Computed values

U$_{2}$MnO$_{6}$ (P4$_{2}$/mnm, #136)
functional: GGA-PBEsol
magnetic moment: 0.78 μB/atom

Rb4PdC16Cl6 (Pm)
functional: r2SCAN+rVV10
magnetic moment: 0.00 μB/atom

Mn2PdGe (P4/mmm)
functional: r²SCAN
atomic volume: 14.8 Å³ per atom

LiCuS (P42/mmc)
functional: r2SCAN+rVV10
ΔH$_{f}$: -0.72 eV atom⁻¹

BeLiN (Pnma, #62)
functional: HSE
calculated E$_{g}$^dir: 2.99 eV
density: 1.93 g/cm3
energy above the convex hull of competing phases: 35 meV per atom

NaBeF3 (P213)
functional: HSE
calculated E$_{g}$^dir: 9.14 eV

Ti$_{2}$MgO$_{4}$ (I4$_{1}$/a, #88)
functional: r2SCAN+U
atomic volume: 11.2 Å³ per atom

Mg2Cd3S5 (I-4m2)
functional: r2SCAN+rVV10
atomic volume: 23.9 Å³ per atom

FeMnSr$_{2}$O$_{4}$ (I$\bar{4}$2m, #121)
functional: r2SCAN+U+rVV10
atomic volume: 13.9 Å³ per atom

SnSe (Cmc21)
functional: r2SCAN+rVV10
density: 6.04 g/cm3
energy above the convex hull of competing phases: 8 meV per atom
atomisation energy per atom: 3.55 eV atom⁻¹
measured: SnSe (Pnma): density 6.18 g/cm³ (theoretical (fully dense) density), cohesive energy 619 kJ/mol (heats of formation)

SrCa2WO6 (R3), compare: mixture
functional: LDA against the same mixture
ΔE$_{LDA}$ vs. competing-phase mixture: 33 meV per atom

CuNiO$_{2}$H$_{2}$F$_{2}$ (Fdd2, #43)
functional: r²SCAN
magnetic moment: 0.00 μB/atom